Simulation summary

[RPBE//rev-vdW-DF2] the reaction Co(CH2CHCH2)* → Co* + CH2CHCH2* on Si-terminated CoSi2(111): activation energy from the adsorbed reactant = 0.90 eV
[RPBE//rev-vdW-DF2] reaction HCl* → Cl* + H* on Si-terminated C54-TiSi2(111) precovered with 8.8 Si per nm², surface cell area 1.36 nm²: activation energy from the adsorbed reactant = 0.50 eV, Ea,rev (from separately adsorbed products) = 1.39 eV, transition-state energy relative to the gas-phase reactant = 0.54 eV, transition-state energy relative to that on the clean surface, both referenced to the gas phase = 0.30 eV
[rev-vdW-DF2] CH₃C(O)₂CHC(CH₃)O* → acac* + O* on the Rh(111) surface, acac: acetylacetonate (remark: this method missed its lab check): activation energy from the adsorbed reactant = 0.11 eV
[RPBE//rev-vdW-DF2] loss of one H atom from adsorbed CH₃N to the Ru(0001) surface, leaving CH₂N* and H*: activation energy from the adsorbed reactant = 0.83 eV